Calculated properties

According to DFT-r2SCAN, NaCuSi3S7 [P31] has a strain at the best simple match to GaAs(111) that keeps its symmetry of 2.0 %.